With r2SCAN, we obtain for RaGaAtO6 [P312, no. 149] an E_form of -1.4 eV atom⁻¹.
With r2SCAN, we obtain for NbNiRhIn [F-43m, no. 216] an E_form of -0.3 eV atom⁻¹.
Calculations on NiPd5Pt6 [Immm, no. 71] with r2SCAN yield an E_form of 0.0 eV atom⁻¹.
With r2SCAN, we obtain for Ba2VO2F5 [P-1, no. 2] an E_form of -3.6 eV atom⁻¹.
Calculations on Ca5ScAg6 [Cmmm, no. 65] with r2SCAN yield an E_form of -0.3 eV atom⁻¹.
Calculations on Sc4Sn2CN [P-3m1, no. 164] with r2SCAN yield an E_form of -1.1 eV atom⁻¹.
With r2SCAN, we obtain for Ba5Rh2Zn5 [C2/m, no. 12] an E_form of -0.3 eV atom⁻¹.
With r2SCAN, we obtain for PuH2 [Fm-3m] an E_form of -0.6 eV atom⁻¹. Measurements on it find a formation enthalpy of -31.7 kcal/mol, or -0.458 eV/atom (298 K).